Simulation summary

orthorhombic Au₅Ag₆Ga [Immm, orthorhombic] was studied in r2SCAN, where its N(E) within ~0.4 eV of E_F equals 0.260 states/eV per atom.
trigonal Mg₃IrZn₈ [P3m1, trigonal] was studied in HSE06, where its N(E) within ~0.4 eV of E_F equals 0.231 states/eV per atom.
rhombohedral ordered MnSi₀.₇₅Ge₀.₂₅ [R3, rhombohedral] was studied in HSE06, where its N(E) within ~0.4 eV of E_F equals 0.280 states/eV per atom, its DOS spin polarization near E_F equals -16.51 % and its largest local magnetic moment (spin contribution) equals 2.655 μ_B.
Within r2SCAN, Ti on the W site in hexagonal WRh₃ [P6₃/mmc, hexagonal] (1 out of 6) is found to have a N(E) within ~0.4 eV of E_F of 0.650 states/eV per atom.
Within PBEsol, Sb on the Pt site in tetragonal K₂BaPtO₄ [I4̄m2, tetragonal] (1 out of 4) is found to have a N(E) within ~0.4 eV of E_F of 0.709 states/eV per atom.
monoclinic Hf₂TiSnTe₅S₃ [Pm, monoclinic] was studied in r2SCAN+D3(BJ), where its N(E) within ~0.4 eV of E_F equals 0.273 states/eV per atom and its mixing energy relative to Hf₂TiSnS₈ and Hf₂TiSnTe₈ in the P2/m structure equals 36.80 meV atom⁻¹.
Within PBEsol+D3(BJ), La substituting for Y in CaYSn2 [P4/mmm] (25% La) is found to have a N(E) within ~0.4 eV of E_F of 0.568 states/eV per atom.
Al on the Ge site in tetragonal Sr₂Cu₃Ga₄Ge [P4̄m2, tetragonal] (1 out of 4) was studied in r2SCAN, where its N(E) within ~0.4 eV of E_F equals 0.375 states/eV per atom.